DFT results

shorted metal-ferroelectric-metal structure of Pca2_1 Hf0.5Zr0.5O2(001) with W(110) as top and bottom electrodes, 8 cation planes thick, ordered alloy, bcc W strained to fit the film, abrupt single-domain model, polarization counted from cubic fluorite, with Sr in place of all the outermost cations and 1 O removed for each outermost cation at its top interface, polarized toward the top interface
functional: r²SCAN+rVV10
remark: not checked against measurements; the film became distorted at an interface
zero-field out-of-plane polarisation of the structure at the film centre, referenced to the cubic fluorite phase: 65.6 μC cm⁻²
D (mid-film): 67.3 μC cm⁻²
εzz at the film center (relative to bulk at the same in-plane lattice): -1.1 %
bulk ⟨Δz⟩ (mean out-of-plane polar cation–anion offset): 0.29 angstrom

shorted metal-ferroelectric-metal structure of Pca2_1 Hf0.5Zr0.5O2(001) with Ti-terminated TiN(111) as top and bottom electrodes, t = 8 cation layers, ordered alloy, B1 TiN strain-matched to the film, abrupt monodomain model, P = 0 for cubic fluorite, 1/2 excess H per outermost cation at the top interface, P pointing from bottom to top
functional: r²SCAN+rVV10
remark: not checked against measurements
zero-field out-of-plane polarisation of the structure at the film centre, referenced to the cubic fluorite phase: 58.8 μC cm⁻²
D (mid-film): 60.0 μC cm⁻²
εzz at the film center (relative to bulk at the same in-plane lattice): -0.2 %
bulk ⟨Δz⟩ (mean out-of-plane polar cation–anion offset): 0.29 angstrom

shorted metal-ferroelectric-metal structure of Pca2_1 ZrO2(111) with Ru(0001) as top and bottom electrodes, monodomain layer 10 cation planes thick, abrupt junctions, hcp Ru strained to be commensurate with it, P taken as the difference from cubic fluorite
functional: r²SCAN+rVV10
remark: not checked against measurements
zero-field out-of-plane polarisation of the structure at the film centre, referenced to the cubic fluorite phase: 33.9 μC cm⁻²
D (mid-film): 34.4 μC cm⁻²
εzz at the film center (relative to bulk at the same in-plane lattice): 0.0 %
bulk ⟨Δz⟩ (mean out-of-plane polar cation–anion offset): 0.17 angstrom

shorted thin-film capacitor of wurtzite-structured Al0.67Sc0.33N(0001) with Ti-terminated TiN(111) as top and bottom electrodes, 8 cation planes thick, ordered alloy with zigzag chains of the rarer cation, rock-salt TiN strained to fit the film, single domain, with Al in place of the metal of the electrode's first plane at its top interface, polarized away from the top interface
functional: r²SCAN+rVV10
remark: not checked against measurements; the electrode is strained by up to 5.6%; an interface reacted
polarisation perpendicular to the film for its central atomic structure at E = 0, relative to the h-BN-like layered phase: 111.3 μC cm⁻²
D (mid-film): 114.5 μC cm⁻²
εzz at the film center (relative to bulk at the same in-plane lattice): 0.7 %

(001)-oriented ferroelectric PbZr0.5Ti0.5O3 film (P4mm) sandwiched between short-circuited cobalt-terminated CoAl(001) electrodes, 17 cation planes thick, ending in PbO, ordered alloy, CsCl-type CoAl strained to fit the film, abrupt single-domain model
functional: r²SCAN+rVV10
remark: not checked against measurements
zero-field polarization along the film normal for the mid-film geometry: 80.2 μC cm⁻²
εzz at the film center (relative to bulk at the same in-plane lattice): -0.3 %
bulk ⟨Δz⟩ (mean out-of-plane polar cation–anion offset): 0.42 angstrom

short-circuited capacitor of tetragonal P42/nmc Hf0.5Zr0.5O2(100) with Ta-terminated TaN(111) electrodes, 8 cation planes thick, ordered alloy, clamped to the polar phase's lattice, pseudocubic indices, fourfold axis in the plane along the polar phase's long axis, rock-salt TaN strained to fit the film, abrupt single-domain model
functional: r²SCAN+rVV10
remark: not checked against measurements; some inner layers became distorted; an electrode reconstructed
zero-field out-of-plane polarisation of the structure at the film centre, referenced to the cubic fluorite phase: 3.8 μC cm⁻²
εzz at the film center (relative to bulk at the same in-plane lattice): 0.1 %